Calculations on Ga in place of one Si atom 3.0 Å below the Si-terminated NiSi2(111) surface with r²SCAN+rVV10 on rescaled rev-vdW-DF2 geometries (remark: the same calculation in rev-vdW-DF2 missed its lab check on pure metals) yield a substitutional impurity formation energy (μ_Ga set by gaseous GaH3 minus 3/2 H2, μ_Si by bulk solid Si) of -1.85 eV and an energy change on moving the impurity to this site from an equivalent site 4.6 Å below the surface of 0.01 eV.
Calculations on Ta in place of one W atom 3.1 Å below the Si-terminated tetragonal WSi2(112) surface with r²SCAN+rVV10 on rescaled rev-vdW-DF2 geometries (remark: the same calculation in rev-vdW-DF2 missed its lab check on pure metals) yield an E_f(Ta_W) with respect to solid Ta and W of -0.10 eV and an energy change on moving the impurity to this site from an equivalent site 5.1 Å below the surface of -0.05 eV.
Calculations on Mg-doped Pd(100) (one substitutional dopant, site 1.9 Å below the surface) with BEEF-vdW on rescaled rev-vdW-DF2 geometries (remark: the same calculation in rev-vdW-DF2 missed its lab check on pure metals) yield an E_f(Mg_Pd) with respect to solid Mg and Pd of -2.27 eV and an energy change on moving the impurity to this site from an equivalent site 3.9 Å below the surface of -0.10 eV.
With RPBE on rescaled rev-vdW-DF2 geometries, we obtain for S in place of one Cu atom 1.8 Å below the Cu(100) surface (remark: the same calculation in rev-vdW-DF2 missed its lab check on pure metals; metastable, as the impurity lies over 1 eV lower away from the site) a reaction energy for substituting S for Cu, consuming H2S(g) and releasing H2(g) and Cu(s) of 1.11 eV and an energy change on moving the impurity to this site from an equivalent site 5.4 Å below the surface of 0.05 eV.
Calculations on Mg_Al in RhAl(110) (Al/Rh-terminated, site depth 2.2 Å) with rev-vdW-DF2 (remark: this method missed its lab check on pure metals) yield an E_f(Mg_Al) with respect to solid Mg and Al of 0.99 eV and an energy change on moving the impurity to this site from an equivalent site 4.3 Å below the surface of 0.21 eV.
Calculations on O-substituted Al3Sc(111) (one Al replaced in the terminating Al/Sc plane) (structural relaxation displaces oxygen from the site) with r²SCAN+rVV10 on rescaled rev-vdW-DF2 geometries (remark: the same calculation in rev-vdW-DF2 missed its lab check on pure metals; metastable, as a structure with a displaced host atom lies lower) yield a reaction energy for substituting O for Al, consuming H2O(g) and releasing H2(g) and Al(s) of -0.46 eV and an energy change on moving the impurity to this site from an equivalent site 4.9 Å below the surface of -0.88 eV.
Calculations on F-doped Rh(110) (one substitutional dopant, site 5.2 Å below the surface) with rev-vdW-DF2 (remark: this method missed its lab check on pure metals) yield a formation energy of substitutional F on the Rh site relative to HF(g) − 1/2 H2(g) and Rh(s) of 3.57 eV.
Calculations on Ru in place of one Ni atom 0.5 Å below the Ni/Si-terminated NiSi(111) surface (axes b < a < c) with rev-vdW-DF2 (remark: this method missed its lab check on pure metals) yield an E_sub (Ru from Ru(s), Ni to FM Ni(s)) of 0.40 eV and an energy change on moving the impurity to this site from an equivalent site 4.0 Å below the surface of 0.28 eV.
Calculations on Ru in place of one Si atom 4.2 Å below the Ru/Si-terminated CsCl-type RuSi(110) surface with BEEF-vdW on rescaled rev-vdW-DF2 geometries (remark: the same calculation in rev-vdW-DF2 missed its lab check on pure metals) yield an E_f(Ru_Si) with respect to solid Ru and Si of 2.83 eV.
Calculations on one Rh dopant at a first-layer Ir lattice site of the Ir(111) slab with BEEF-vdW on rescaled rev-vdW-DF2 geometries (remark: the same calculation in rev-vdW-DF2 missed its lab check on pure metals) yield an E_f(Rh_Ir) with respect to solid Rh and Ir of -0.15 eV and an energy change on moving the impurity to this site from an equivalent site 4.4 Å below the surface of -0.07 eV.
Calculations on F-substituted ScSi(010) (Sc-terminated, one Sc → F, site depth 4.8 Å) (axes c < a < b, F relaxes off the site) with rev-vdW-DF2 (remark: this method missed its lab check on pure metals) yield a formation energy of substitutional F on the Sc site relative to HF(g) − 1/2 H2(g) and Sc(s) of 2.37 eV.
Calculations on substitutional Hf at the Mo site 0.6 Å below the Si-terminated Mo3Si(110) surface with BEEF-vdW on rescaled rev-vdW-DF2 geometries (remark: the same calculation in rev-vdW-DF2 missed its lab check on pure metals) yield an E_f(Hf_Mo) with respect to solid Hf and Mo of -1.05 eV and an energy change on moving the impurity to this site from an equivalent site 4.1 Å below the surface of -0.97 eV.
Calculations on oxygen replacing one tantalum atom 0.6 Å below the nitrogen-terminated (10-11) face of ε-phase TaN (structural relaxation displaces oxygen from the site) with rev-vdW-DF2 (remark: this method missed its lab check on pure metals; metastable, as the impurity lies over 1 eV lower away from the site) yield a reaction energy for substituting O for Ta, consuming H2O(g) and releasing H2(g) and Ta(s) of 1.20 eV.
Calculations on substitutional Al at the Ir site 0.6 Å below the Si-terminated IrSi(011) surface (axis convention b < a < c, Al relaxes away from the substitutional site) with RPBE on rescaled rev-vdW-DF2 geometries (remark: the same calculation in rev-vdW-DF2 missed its lab check on pure metals) yield an E_f(Al_Ir) with respect to solid Al and Ir of 0.60 eV.
With rev-vdW-DF2, we obtain for substitutional B on the Si site 0.5 Å below the Si/Ti-terminated C54-TiSi2(131) surface (unit cell with a < b < c) (remark: this method missed its lab check on pure metals; a host atom moved far off its site) a substitutional impurity formation energy (μ_B set by gaseous BH3 minus 3/2 H2, μ_Si by bulk solid Si) of -0.26 eV and an energy change on moving the impurity to this site from an equivalent site 4.6 Å below the surface of -0.86 eV.
With RPBE on rescaled rev-vdW-DF2 geometries, we obtain for substitutional Hf at the Nb site 4.1 Å below the Si-terminated NbSi2(10-12) surface (remark: the same calculation in rev-vdW-DF2 missed its lab check on pure metals) an E_f(Hf_Nb) with respect to solid Hf and Nb of 0.33 eV.
Calculations on Pd in place of one Al atom 2.1 Å below the Al/Ni-terminated NiAl(110) surface with BEEF-vdW on rescaled rev-vdW-DF2 geometries (remark: the same calculation in rev-vdW-DF2 missed its lab check on pure metals) yield an E_f(Pd_Al) with respect to solid Pd and Al of 1.05 eV and an energy change on moving the impurity to this site from an equivalent site 4.2 Å below the surface of 0.18 eV.
Calculations on F in place of one Si atom 2.5 Å below the Si-terminated tetragonal MoSi2(112) surface with BEEF-vdW on rescaled rev-vdW-DF2 geometries (remark: the same calculation in rev-vdW-DF2 missed its lab check on pure metals) yield a formation energy of substitutional F on the Si site relative to HF(g) − 1/2 H2(g) and Si(s) of 3.37 eV and an energy change on moving the impurity to this site from an equivalent site 4.4 Å below the surface of -0.18 eV.
Calculations on Rh-substituted CoSi2(111) (Si-terminated, one Si → Rh, site depth 6.1 Å) with r²SCAN+rVV10 on rescaled rev-vdW-DF2 geometries (remark: the same calculation in rev-vdW-DF2 missed its lab check on pure metals; the thin clean slab is slightly more stable with its upper planes slid) yield an E_f(Rh_Si) with respect to solid Rh and Si of 0.40 eV.
Calculations on Ru-doped Nb(110) (one substitutional dopant, site 2.2 Å below the surface) with r²SCAN+rVV10 on rescaled rev-vdW-DF2 geometries (remark: the same calculation in rev-vdW-DF2 missed its lab check on pure metals) yield an E_f(Ru_Nb) with respect to solid Ru and Nb of -0.83 eV and an energy change on moving the impurity to this site from an equivalent site 4.6 Å below the surface of 0.38 eV.
Calculations on N-doped Ru(10-10) (one substitutional dopant, site 3.0 Å below the surface) (structural relaxation displaces nitrogen from the site) with rev-vdW-DF2 (remark: this method missed its lab check on pure metals) yield a substitutional impurity formation energy (μ_N set by gaseous NH3 minus 3/2 H2, μ_Ru by bulk solid Ru) of 3.99 eV and an energy change on moving the impurity to this site from an equivalent site 4.6 Å below the surface of -0.05 eV.
Calculations on C in place of one Ti atom 1.3 Å below the Al-terminated Al3Ti(110) surface (C relaxes off the site) with r²SCAN+rVV10 on rescaled rev-vdW-DF2 geometries (remark: the same calculation in rev-vdW-DF2 missed its lab check on pure metals; metastable, as a structure with a displaced host atom lies lower) yield a ΔE_sub for C replacing Ti, with μ(C) = E(CH4, gas) − 2 E(H2, gas) and μ(Ti) = E(solid Ti) per atom of 4.67 eV and an energy change on moving the impurity to this site from an equivalent site 4.0 Å below the surface of 0.05 eV.
Calculations on Ta-doped Mo(100) (one substitutional dopant, site 4.6 Å below the surface) with r²SCAN+rVV10 on rescaled rev-vdW-DF2 geometries (remark: the same calculation in rev-vdW-DF2 missed its lab check on pure metals) yield an E_f(Ta_Mo) with respect to solid Ta and Mo of -0.35 eV.
With r²SCAN+rVV10 on rescaled rev-vdW-DF2 geometries, we obtain for S-substituted TaSi2(10-12) (Si-terminated, one Si → S, site depth 1.9 Å) (remark: the same calculation in rev-vdW-DF2 missed its lab check on pure metals) a reaction energy for substituting S for Si, consuming H2S(g) and releasing H2(g) and Si(s) of 0.33 eV and an energy change on moving the impurity to this site from an equivalent site 4.2 Å below the surface of -0.44 eV.